Within r2SCAN with HSE06 band edges, ErAs in contact with AlN(0001) (remark: this method failed its lab check; 4f levels left out) is found to have an electron Schottky barrier of 3.35 eV and a hole Schottky barrier of 2.26 eV. Within HSE06, Sb substituting for Si at the SiO2/4H-SiC(0001) interface (incorporated dose: 1.74x10^14 at/cm2) (remark: energies inside the oxide are probably several eV too high; an idealized interface; this method failed its lab check) is found to have a substitutional site energy on the Si site in the interior of 4H-SiC, relative to the main interface site of 0.96 eV, a Si-substitutional impurity energy in the first 4H-SiC atomic layer at the interface, with the main interface site as zero of 0.00 eV and an E(Si site, bulk SiO2) − E(main interface site) of 2.59 eV. a β-SiB3(100)/half-Heusler YNiSb(100) heterostructure was studied in r2SCAN+rVV10 with HSE06 band edges, where its valence band offset E_v(film) − E_v(substrate) equals -1.17 eV and its conduction band offset E_c(film) − E_c(substrate) equals 0.62 eV. Within r2SCAN+rVV10 with HSE06 band edges, a cubic RuAl(111) contact to trigonal SnS2(0001) (remark: this method failed a lab check: a barrier's change between two metals on one substrate) is found to have an electron Schottky barrier of 0.14 eV and a hole Schottky barrier of 2.14 eV. Within r2SCAN+rVV10 with HSE06 band edges, Ni(111) on LiGaO2(010) (β-NaFeO2 structure) is found to have an electron Schottky barrier of 1.69 eV. rhombohedral SrSn2As2(0001) deposited on tetragonal GeO2(100) was studied in r2SCAN+rVV10 (remark: this method failed a lab check: work of separation), where its interfacial work of separation equals 0.33 J/m^2. a rhombohedral La4Ti3O12(01-12)/monoclinic Ga2O3(100) heterostructure was studied in r2SCAN+rVV10 with HSE06 band edges, where its valence band offset E_v(film) − E_v(substrate) equals 0.54 eV and its conduction band offset E_c(film) − E_c(substrate) equals 0.87 eV. Within r2SCAN+rVV10, monoclinic CoGe(001) deposited on cubic HoTe(100) is found to have an interfacial work of separation of 2.47 J/m^2, a closest atomic contact across the interface of 2.49 Å and a work function difference (film minus the substrate) of 0.88 eV.